Compound, Symmetry, measured, Functional, Result
Sn2O(CO3), "P2_12_12_1, orthorhombic", -, r2SCAN shifted to the HSE06 gap, "direct-transition absorption onset at α = 1 × 10⁴ cm⁻¹ 4.33 eV; calculated energy difference ΔE (absorption onset minus band gap) 0.21 eV; direct-transition absorption onset at α = 10 × 10⁴ cm⁻¹ 4.36 eV; linear absorption coefficient (direct transitions, 589 nm) 0.00 per μm; photovoltaic efficiency limit of a 0.5 μm film from direct optical transitions 0.0 %"
TlAgIrF6, "C2, monoclinic", -, r2SCAN shifted to the HSE06 gap, "calculated energy difference ΔE (absorption onset minus band gap) 0.08 eV; direct-transition absorption onset at α = 10 × 10⁴ cm⁻¹ 2.07 eV; linear absorption coefficient (direct transitions, 589 nm) 13 per μm; photovoltaic efficiency limit of a 0.5 μm film from direct optical transitions 11.2 %"
CaZn2(BO3)2, "P-3, trigonal", -, r2SCAN+rVV10, pressure coefficient of the band gap dE_g/dP 62.7 meV/GPa; calculated ∂E_g/∂(ln V) -3.35 eV; calculated volume deformation potential of the minimum direct band gap -3.60 eV; modulus of hydrostatic compression 53.5 GPa
C7H7IO2, "P2_1, monoclinic", -, r2SCAN+rVV10, enthalpy of formation -0.2 eV per atom
K2Co3(SO4)3(OH)2·2H2O, "Cmc2_1, orthorhombic", -, r2SCAN+U, mean net atomic charge of K from Bader analysis 0.90 e; mean net atomic charge of Co from Bader analysis 1.48 e; mean net atomic charge of H from Bader analysis 0.62 e; mean net atomic charge of S from Bader analysis 4.07 e; mean net atomic charge of O from Bader analysis -1.38 e
Sc4TiO4Se4, "C2/m, monoclinic", -, r²SCAN, occupation n_3d per Sc atom 1.3; occupied Sc 3d band center relative to the valence band maximum -3.90 eV; occupation n_3d per Ti atom 2.3; occupied Ti 3d band center relative to the valence band maximum -3.51 eV; occupation n_2p per O atom 4.9; occupied O 2p band center relative to the valence band maximum -4.76 eV
Au8InSi2, "C2/m, monoclinic", -, r²SCAN, real dielectric function ε_1(633 nm) -13; imaginary part of the dielectric function at 633 nm 22
(NH4)2SiF6, "P6_3mc, hexagonal", "(NH4)2SiF6 (cryptohalite, Fm-3m): density 2.004 g/cm³ (natural material)", r2SCAN+rVV10, E_hull 0.0 meV atom⁻¹; cohesive energy E_c 4.03 eV per atom; density 2.28 g cm⁻³